Simulation summary

r2SCAN predicts that ScTc₂O₈Cl (P3̄m1) has a field gradient Vzz (Sc) of 1.86 ×10²¹ V/m², a field gradient's asymmetry (Sc) of 0.00, a quadrupole coupling size (Sc) of 9.92 MHz, a highest NQR line (Sc) of 2.12 MHz, a field gradient Vzz (Tc) of 0.63 ×10²¹ V/m² and a field gradient's asymmetry (Tc) of 0.00.

r2SCAN predicts that SrPt₂In₂ (P2₁/m) has a field gradient Vzz (Sr) of 2.84 ×10²¹ V/m², a field gradient's asymmetry (Sr) of 0.55, a quadrupole coupling size (Sr) of 20.9 MHz and a highest NQR line (Sr) of 3.40 MHz.

r2SCAN predicts that LaMn2C2 (I4/mmm) has a field gradient Vzz (La) of -17.9 ×10²¹ V/m², a field gradient's asymmetry (La) of 0.00, a quadrupole coupling size (La) of 89.0 MHz, a highest NQR line (La) of 19.1 MHz, a field gradient Vzz (Mn) of 5.00 ×10²¹ V/m² and a field gradient's asymmetry (Mn) of 0.00.

r2SCAN predicts that Ba₃Ag₂Sn₇ (Cmmm) has a field gradient Vzz (Ag) of 1.32 ×10²¹ V/m² and a field gradient's asymmetry (Ag) of 0.97.

r2SCAN+rVV10 predicts that Y₂Bi (P4/nmm) has a field gradient Vzz (Bi) of 0.28 ×10²¹ V/m², a field gradient's asymmetry (Bi) of 0.00, a quadrupole coupling size (Bi) of 2.82 MHz and a highest NQR line (Bi) of 0.471 MHz.

r2SCAN+rVV10 gives RbTl₂RhBr₆ (P2₁/c) a field gradient Vzz (Rb) of 3.16 ×10²¹ V/m², a field gradient's asymmetry (Rb) of 0.76, a quadrupole coupling size (Rb) of 10.2 MHz, a highest NQR line (Rb) of 5.56 MHz, a field gradient Vzz (Tl) of 3.40 ×10²¹ V/m² and a field gradient's asymmetry (Tl) of 0.61.

r2SCAN+U+rVV10 predicts that KYCrCl₆ (C2/c) has a field gradient Vzz (Cr) of -7.91 ×10²¹ V/m², a field gradient's asymmetry (Cr) of 0.00, a quadrupole coupling size (Cr) of 28.7 MHz and a highest NQR line (Cr) of 14.3 MHz.

r2SCAN predicts that GdYAl₆ (P6̄m2) has a field gradient Vzz (Gd) of 3.63 ×10²¹ V/m², a field gradient's asymmetry (Gd) of 0.03, a quadrupole coupling size (Gd) of 111 MHz, a highest NQR line (Gd) of 55.7 MHz, a field gradient Vzz (Y) of 1.74 ×10²¹ V/m² and a field gradient's asymmetry (Y) of 0.04.

r2SCAN predicts that BaNdInO₄ (P2₁/c) has a field gradient Vzz (Ba) of 10.4 ×10²¹ V/m², a field gradient's asymmetry (Ba) of 0.57, a quadrupole coupling size (Ba) of 59.2 MHz, a highest NQR line (Ba) of 31.2 MHz, a field gradient Vzz (In) of -6.12 ×10²¹ V/m² and a field gradient's asymmetry (In) of 0.86.

r2SCAN+rVV10 predicts that Ag₂WSe₄ (I4̄2m) has a field gradient Vzz (Ag) of -4.71 ×10²¹ V/m², a field gradient's asymmetry (Ag) of 0.13, a field gradient Vzz (W) of -9.61 ×10²¹ V/m², a field gradient's asymmetry (W) of 0.00, a field gradient Vzz (Se) of -8.57 ×10²¹ V/m² and a field gradient's asymmetry (Se) of 0.36.

r2SCAN gives Ag2ScTi2S6 (P-31m) a field gradient Vzz (Ag) of -2.01 ×10²¹ V/m², a field gradient's asymmetry (Ag) of 0.00, a field gradient Vzz (Sc) of -0.59 ×10²¹ V/m², a field gradient's asymmetry (Sc) of 0.00, a quadrupole coupling size (Sc) of 3.15 MHz and a highest NQR line (Sc) of 0.675 MHz.

r2SCAN+rVV10 predicts that K₄Y₃US₈ (R3̄m) has a field gradient Vzz (Y) of 1.96 ×10²¹ V/m² and a field gradient's asymmetry (Y) of 0.28.

r2SCAN predicts that Mg₂Rh₅Si₂As (P4/mbm) has a field gradient Vzz (Mg) of 1.25 ×10²¹ V/m², a field gradient's asymmetry (Mg) of 0.35, a quadrupole coupling size (Mg) of 5.99 MHz, a highest NQR line (Mg) of 1.76 MHz, a field gradient Vzz (Si) of -3.12 ×10²¹ V/m² and a field gradient's asymmetry (Si) of 0.28.

r2SCAN predicts that Pd₂CuAl (P4/mmm) has a field gradient Vzz (Pd) of -7.81 ×10²¹ V/m², a field gradient's asymmetry (Pd) of 0.41, a quadrupole coupling size (Pd) of 125 MHz, a highest NQR line (Pd) of 36.3 MHz, a field gradient Vzz (Cu) of -3.19 ×10²¹ V/m² and a field gradient's asymmetry (Cu) of 0.00.

r2SCAN predicts that Co₃Ga₂Ge₂ (Immm) has a field gradient Vzz (Ga) of 7.50 ×10²¹ V/m², a field gradient's asymmetry (Ga) of 0.21, a quadrupole coupling size (Ga) of 31.0 MHz, a highest NQR line (Ga) of 15.6 MHz, a field gradient Vzz (Ge) of -9.08 ×10²¹ V/m² and a field gradient's asymmetry (Ge) of 0.89.

r2SCAN+rVV10 gives NiIrSe₄ (C2/m) a field gradient Vzz (Ni) of 1.72 ×10²¹ V/m², a field gradient's asymmetry (Ni) of 0.55, a quadrupole coupling size (Ni) of 6.72 MHz and a highest NQR line (Ni) of 3.53 MHz.